First-principles data

ordered Mg0.5Cd0.5S0.75Se0.25 (R3m), point defect V(Mg)^× (next to 3 S and 1 Se), 32 atoms/cell / DFT-r2SCAN (remark: doubtful: the moment doesn't fit the electron count, so bands are partly filled on this k-mesh) / computed largest energy gap near the Fermi level 1.930 eV / computed energy of the lowest unoccupied state relative to the highest occupied state 0.000 eV
ordered KNaS0.5Se0.5 (P4mm) / HISS / computed largest energy gap near the Fermi level 3.632 eV / computed energy of the lowest unoccupied state relative to the highest occupied state 3.632 eV
Mg2IrInO6 (R3), point defect Ru(Ir), 1 in every 4 substituted / DFT-HSE06 (remark: not the ground state) / computed largest energy gap near the Fermi level 1.203 eV / computed energy of the lowest unoccupied state relative to the highest occupied state 1.203 eV / net spin magnetisation per cell 9 Bohr magnetons / maximum local spin moment 2.188 Bohr magnetons
BSF (P21/m) / r2SCANh / computed largest energy gap near the Fermi level 4.004 eV / computed energy of the lowest unoccupied state relative to the highest occupied state 4.004 eV